First-principles data

Ni5Ge, (100) film, about 11 Å thick, with Pt for the outermost Ni
functional: PBEsol+DMFT
highest long-lived on-site d-electron moment in the paramagnetic (PM) phase: 0.246 μB
highest instantaneous on-site magnetic moment of the d electrons: 1.025 μB
mass enhancement m*/m: 1.625

WTiMo2S8 in P3m1, neutral V_S (site 2 of 8), 36-atom cell
functional: r²SCAN+D3(BJ)
avg. 1NN radial relaxation around the defect (+ outward, − inward): 0.003 Å
displacement d_max of the most displaced host atom: 0.100 Å

Pb2O3 in Pnma, (001) surface, 8.8 Å film
functional: HSE
IP: 5.61 eV

Ta5Rh(110) surface in P4/mmm, 9.2 Å film
functional: r²SCAN
average nearest-neighbor distance ⟨dNN⟩: 2.722 Å
z_max − z_min of the slab's atomic positions: 6.844 Å
shortest interatomic distance d_min: 2.584 Å

Mg5PtZn4 in P4/mmm, neutral Pt-on-Zn antisite (8-fold site), 40-atom cell, from the pure elements
functional: OFR2
remark: doubtful: it includes the strain energy of another functional's geometry
energy of formation: -1.73 eV

Sr2Pd6BSi in R-3m, Ba substituting for Sr, 1 in 8
functional: HSE
density of electronic states g(E) within roughly 0.4 eV on either side of the Fermi level: 0.333 states/eV per atom

NbSeI3 in C2/c, P_Se, 1 in 8
functional: rVV10
remark: doubtful: it relaxed to a cell whose proportions differ from the given one's by over 8%
net spin magnetic moment per cell: 1 μB
largest single-site spin moment (m_max): 0.299 μB

ordered ZnSe0.5Te0.375S0.125 in R3m
functional: SevenNet-0+D3(BJ) (machine-learned potential)
isotropic shear modulus μ (Hill approximation): 15.72 GPa
E_Hill: 43.33 GPa
elastic stiffness constant C11: 86.01 GPa
elastic stiffness constant C12: 49.46 GPa
elastic stiffness constant C13: 43.11 GPa
elastic stiffness constant C33: 90.03 GPa